Ge-doped polar orthorhombic (Pca2_1) Hf0.5Zr0.5O2 with Ge on 3.12% of the cation sites and uncompensated vacancies on 1.56% of the O sites, stress-free, one quasi-random Zr16Hf15GeO63 cell, uniform polarization reversal through the tetragonal structure | LDA (remark: not checked against measurements) | switching barrier Eb: 45.2 meV per formula unit | energy difference between the reversed and initial states at fixed dopant positions: 27.3 meV per formula unit | spontaneous polarisation along c, taken as half the switched charge: 51.3 μC/cm2
bare Ta(110) substrate, ordered monolayer of the thiol C4H10S (R-SH → RS* + ½ H2, R = butyl), 5.21 molecules per nm², 2 per cell | rev-vdW-DF2 (remark: this kind of calculation missed its lab check; such tilts were far too large) | tail tilt ⟨θ⟩ from the surface normal: 37 °
few-layer WSe2 (N = 4, stacking order AbA BcB CbC AcA), sites lettered from the bottom, anions in capitals | HSE06 on r2SCAN+rVV10 geometries (remark: not checked against measurements) | absolute Γ-point VBM position (referenced to the vacuum above): -5.225 eV | layer-resolved VBM weight (layer 1, numbered bottom to top): 9 % | layer-resolved VBM weight (layer 2, numbered bottom to top): 41 % | layer-resolved VBM weight (layer 3, numbered bottom to top): 41 % | layer-resolved VBM weight (layer 4, numbered bottom to top): 9 % | energy of the conduction band bottom at 0.53 of the Γ-to-K line with the top-side vacuum level set to zero: -3.552 eV
the gas-phase reaction Te(OiPr)2 → Te(OH)(OiPr) + propene | transition-state theory on r2SCAN-D4//PBE0-D3(BJ) (remark: not checked against measurements) | lg(k∞/s⁻¹) at T = 200 °C: -8.7 | lg(k∞/s⁻¹) at T = 300 °C: -4.7 | lg(k∞/s⁻¹) at T = 400 °C: -1.9
the reaction Al(CH3)3Cl* + Cu* → Al(CH3)2Cl* + Cu(CH3)* on Cu(111) | RPBE//rev-vdW-DF2 (remark: this method puts whole depositions too far uphill) | energy change of the surface reaction, each species adsorbed on its own: -0.54 eV
gas-phase reaction Mg(iBu)Cl → MgCl + iBu | a collision-limit estimate on ωB97M(2)//PBE0-D3(BJ) (remark: not checked against measurements) | log10 k∞ (s⁻¹), upper bound, 200 °C: -8.5 | log10 k∞ (s⁻¹), upper bound, 300 °C: -3.7 | log10 k∞ (s⁻¹), upper bound, 400 °C: -0.4
reaction of adsorbed acac with adsorbed O to give adsorbed CH3C(O)CC(CH3)O and OH on Mo(110), acac: acetylacetonate | r2SCAN+rVV10//rev-vdW-DF2 (remark: the same calculation in rev-vdW-DF2 missed its lab check) | activation energy Ea (reference: reactants adsorbed separately): 1.54 eV
amorphous AlN network, one N2 molecule, at one cell's lowest site, centred 2.11 Å from the nearest atom of the undisturbed glass, closest contact N to Al 1.90 Å, at rest | r2SCAN+rVV10 (remark: a learned potential made the glass; for the intact gas, which may also react with the glass; the gas is partly an ion, which semilocal DFT favours) | net AIM charge on the molecule: -0.66 e | intramolecular bond length: 1.149 Å | maximum displacement magnitude among the glass matrix atoms: 0.22 Å | strain energy of the glass network: 0.57 eV
the gas-phase dissociative ionization e⁻ + ScH(NHMe)2 → ScH(NHMe)⁺ + NHMe + 2 e⁻ | r2SCAN-D4//ωB97X-D3(BJ) (remark: not checked against measurements) | thermodynamic energy threshold E_thr at 0 K: 9.81 eV
bare RuAl(110), B atom (bonded to 4 H and B, and to Ru of the surface) of intact adsorbed B2H6, coverage 1.00 per nm² | PBEsol ΔSCF on r2SCAN+rVV10 geometries (remark: not checked against measurements; at best metastable, as a reacted form is lower) | B 1s core-level shift relative to B bonded to 4 H and one B in gas-phase B2H6 after adding the work function of the adsorbate-free surface: -2.17 eV
the gas-phase ligand exchange SiH3N(CH3)2 + AlCl3 → SiH2ClN(CH3)2 + AlHCl2 | transition-state theory with Eckart tunneling on CCSD(T)//ωB97X-D3(BJ) (remark: not checked against measurements; the pair may be trapped as a complex) | base-10 logarithm of the limiting high-pressure rate constant k∞ in cm³ molecule⁻¹ s⁻¹ at 100 °C: -19.4 | base-10 logarithm of the limiting high-pressure rate constant k∞ in cm³ molecule⁻¹ s⁻¹ at 200 °C: -18.5 | base-10 logarithm of the limiting high-pressure rate constant k∞ in cm³ molecule⁻¹ s⁻¹ at 300 °C: -18.0 | base-10 logarithm of the limiting high-pressure rate constant k∞ in cm³ molecule⁻¹ s⁻¹ at 400 °C: -17.6
aqueous conversion of [Hf(C2H2O3)(OH)2(H2O)3] (pentagonal bipyramidal, singlet, ligand bound by 1 alcohol O and 1 carboxyl O) to [Hf(C2H3O3)(OH)3(H2O)] (octahedral, singlet, ligand bound by 1 alcohol OH and 1 carboxyl O, protonated at coordinated alcohol O), balanced by liquid water; ligand, in any protonation state: glycolate | ωB97M-V/SMD//B3LYP-D4 with 12 explicit outer waters and a learned potential's vibrations (remark: not checked against measurements; unsure by about 10 kJ/mol) | ΔG°(25 °C): 2.0 kJ/mol
MgO (Fm-3m), Be on Mg's site | DD-RSH-CAM | 300 K emission peak width (FWHM) for capture of a CBM electron by the +1 charge state: 0.82 eV
4H-carborundum, complex formed by a missing Si atom and As substituting for Si, 4H polytype, charge -1, spin 1, on the quasi-cubic site of Si and the quasi-cubic site of Si, about C1 symmetry, nucleus: Si with 4 C at 1.84 to 1.90 Å, 1.84 Å from the atom with the most spin | HSE06 | integrated spin magnetization in the atom's Voronoi volume: 0.017 electrons | net s-electron spin within the atom's projector augmented-wave sphere: -0.003 electrons | Np↑ − Np↓ in the atom's PAW sphere: -0.006 electrons | integrated d spin density inside the atomic PAW sphere: 0.013 electrons
bulk Y2O3 crystal (Ia-3), etch reaction 1/2 Y2O3(s) + 3 Hhfac(g) → Y(hfac)3(g) + 1.5 H2O(g) | r2SCAN+rVV10 | net reaction energy per atom removed: -0.70 eV
β-Si3N4(0001) termination carrying 6.0 NH2 + 6.0 NH per nm², F atom (in F5H5HfN3W; bonded to W and Hf) of the adsorbed product of the step Hf-N-H* + WF6 → Hf-N-WF5* + HF (earlier: HfCl4 binds at N-H and loses Cl as HCl, then NH3 replaces the grafted group's Cl with NH2, releasing HCl (three times)), coverage 0.67 per nm² | HSE06 ΔSCF on r2SCAN+rVV10 geometries (remark: not checked against measurements; the product may have lower forms) | F 1s XPS chemical shift referenced to the F atom bonded to W in the free WF6 molecule: -4.66 eV
aqueous hydrolysis step [OsO4(OH)]⁻ + H2O → [OsO4(OH)2]²⁻ + H⁺ | PBE0-D3(BJ)/SMD//B3LYP-D4 with 12 explicit outer waters (remark: the same calculation in ωB97M-V/SMD missed its lab check; the method's mean absolute error on like measurements is 2.2 log units) | negative base-10 logarithm of the acid dissociation constant at 25 °C: 15.2
NH2/H-terminated Si(100)-(2×1), one of each per dimer, with all NH2 groups on the same side of the dimer row, reaction N-H* + InMe3 → N-InMe2* + CH4 (first ligand exchange), 1.18 nm² cell | transition-state theory on HSE06-D3(BJ)//r2SCAN+rVV10 (remark: r2SCAN+rVV10 missed its lab check on barriers) | log10 k (s⁻¹) for barrier crossing from the adsorbed state, 100 °C: -0.2 | log10 k (s⁻¹) for barrier crossing from the adsorbed state, 200 °C: 2.5 | log10 k (s⁻¹) for barrier crossing from the adsorbed state, 300 °C: 4.3 | log10 k (s⁻¹) for barrier crossing from the adsorbed state, 400 °C: 5.6
ZrIrSi (Pnma), r2SCAN structure, axes b < a < c | r²SCAN | ballistic-limit conductance per cross-sectional area, current crossing the (111) plane: 0.413 ×10¹⁵ S/m²
the gas-phase dissociation AlCl2(OtBu) → AlCl2 + OtBu | PBE0-D3(BJ)//ωB97X-D3(BJ) (remark: not checked against measurements) | bond dissociation energy D_0: 4.67 eV
amorphous porous organosilicate (SiCOH) with a 2:3 molar ratio of methyl groups to silicon (Si27C18O45H54 structural model), one CH4 molecule, at one cell's bottleneck, centred 2.79 Å from the nearest atom of the undisturbed glass, closest contact H to H 2.40 Å | r2SCAN on r2SCAN+rVV10 geometries (remark: not checked against measurements; the glass is a bond-switching model; what the saddle joins is unconfirmed; one of the path's saddles is unconfirmed, so the barrier may be too low; a lower path may be missing; the top is approximate, as no saddle converged) | permeation barrier (highest point on the lowest-barrier path through the glass, relative to the free gas): 0.06 eV | diffusion energy barrier ΔE_diff (top of the easiest pathway through the glass, with the lowest-energy site as zero): 0.15 eV
an intermediate of the gas-phase addition MoO2Br2 + HCHO → Mo(HCOO)(OH)Br2, singlet, whose only reacting bonds are the old H-C and the new C-O | PW6B95-D3(BJ)//ωB97X-D3(BJ) (remark: not checked against measurements) | relative enthalpy at 298 K (vs. separated reactants): 4.0 kJ/mol
surface step W(OH)Cl4* + H* → WCl4* + H2O* on the (110) face of tungsten | rev-vdW-DF2 (remark: this method puts whole depositions too far uphill) | energy change of the surface reaction, each species adsorbed on its own: 0.80 eV
amorphous InGaZnO_x (In/Ga/Zn molar ratio 2/1/1), Ga atom (bonded to 4 O at 1.80 to 1.91 Å), defect-free, quenched sample 3 | LAK on r2SCAN geometries (remark: such values missed their lab check; a learned potential made the glass) | quadrupole interaction constant C_Q of the ⁷¹Ga nucleus: 21.5 MHz
O interstitial solute at the Sigma 5 (310) symmetric tilt grain boundary with tilt axis [001] in CsCl-type IrAl, one solute atom per 0.85 nm² | PBEsol (remark: not checked against measurements) | segregation energy for the energetically preferred site, interstitial solute in bulk IrAl as reference (negative = stable segregation): -2.92 eV
the reactant complex of the gas-phase insertion AlF3 + SiF2 → Al(SiF3)F2, singlet | PBE0-D3(BJ)//ωB97X-D3(BJ) (remark: not checked against measurements) | relative enthalpy at 298 K (vs. separated reactants): -50.6 kJ/mol
layered hexagonal (held flat) GaN with Nd on 33.3% of the cation sites, stress-free, one quasi-random Ga32Nd16N48 cell | LDA (remark: not checked against measurements) | a: 3.548 Å | cell parameter c: 5.005 Å
the gas-phase dissociative electron attachment e⁻ + InMe2(nPr) → InMe(nPr)⁻ + CH3 | PBE0-D3(BJ)//ωB97X-D3(BJ) (remark: not checked against measurements) | thermodynamic energy threshold E_thr at 0 K: 1.44 eV
one Cr atom on free-standing pristine monolayer 1T-ZrS2 | rev-vdW-DF2 on r2SCAN+rVV10 geometries (remark: not checked against measurements; may not be converged; assumes that the spin changes freely) | penetration barrier through the sheet from the landing site: 2.63 eV
gallium zinc oxide (amorphous, 2 Ga per 1 Zn), Ga atom (with a share of the trapped electrons; neighbours O at 1.84, 1.93 and 1.99 Å; nearest metal Ga at 2.61 Å; 1.45 Å from the defect) at an O vacancy (charge 0; the missing O was bonded to 3 Ga; nearest metals Ga at 1.4 Å, Ga at 1.6 Å, Ga at 2.3 Å, Ga at 3.4 Å and Zn at 3.4 Å) | HSE06 on r2SCAN geometries (remark: such values missed their lab check; a learned potential made the glass) | quadrupole interaction constant C_Q of the ⁷¹Ga nucleus: -26.9 MHz | EFG tensor asymmetry: 0.72
initially bare Al(110), after adsorbing 13.3 Cl per nm², removal of one surface atom as AlCl2(g), 0.90 nm² cell | r2SCAN+rVV10 (remark: not checked against measurements; a rebuilt layer, which a real surface needn't reach; an upper bound) | removal energy of the most easily removed site found, with surface species providing any ligands: 2.70 eV
bixbyite dysprosium sesquioxide, Sn substituting for Dy, on the 8a site with 6 O neighbours at a mean 2.28 Å | DD-RSH-CAM (remark: the host's gap may be too wide; this method missed its lab check; 4f levels left out) | charge-state transition level (-1/+1) referenced to the VBM: 5.29 eV | charge-state transition level (-1/+1) under the CBM: 1.44 eV